According to r2SCAN, the bcc Mo(110) / 7.2 Cl atoms per nm² / hcp Ru(0001) junction (sequence from the lowest layer up, 14:15 near-coincidence of surface cells, strains within 1.4%, 11° rotation between one crystal's close-packed rows and the next's) (remark: an idealized interface; a lower structure may exist) has a mean net atomic charge of interlayer Cl (Bader analysis) of -0.60 e, a nearest-neighbor Cl-Mo distance (shortest) of 2.35 angstrom and a nearest-neighbor Cl-Ru distance (shortest) of 2.41 angstrom.

At the r2SCAN level, the D022 Al3Ti(112) / 7.3 Cl atoms per nm² / D022 Al3Ti(112) junction (layers listed bottom to top, parallel close-packed rows, the two electrodes aligned) (remark: an idealized interface) shows a mean net atomic charge of interlayer Cl (Bader analysis) of -0.76 e, a nearest-neighbor Cl-Al distance (shortest) of 2.73 angstrom and a nearest-neighbor Cl-Ti distance (shortest) of 2.34 angstrom.

At the r2SCAN level, the CsCl-type RhAl(110) / 8 Cl atoms per nm² / CsCl-type RhAl(110) junction (listed from the bottom up, close-packed rows parallel) (remark: an idealized interface) shows a mean net atomic charge of interlayer Cl (Bader analysis) of -0.73 e, a nearest-neighbor Cl-Al distance (shortest) of 2.42 angstrom and a nearest-neighbor Cl-Rh distance (shortest) of 2.55 angstrom.

At the r2SCAN level, the Si-terminated fluorite CoSi2(111) homojunction at an interfacial Cl coverage of 8.2 atoms nm⁻² (layers listed bottom to top, parallel close-packed rows, the two electrodes aligned) (remark: an idealized interface; a lower structure may exist) shows a mean net atomic charge of interlayer Cl (Bader analysis) of -0.75 e, a nearest-neighbor Cl-Si distance (shortest) of 2.07 angstrom and a nearest-neighbor Cl-Co distance (shortest) of 3.54 angstrom.

According to r2SCAN, the bcc Mo(110)/Cl/bcc Mo(110) junction with 3.6 Cl atoms per nm² (stacking from bottom to top, close-packed rows parallel) (remark: an idealized interface) has a mean net atomic charge of interlayer Cl (Bader analysis) of -0.78 e and a nearest-neighbor Cl-Mo distance (shortest) of 2.41 angstrom.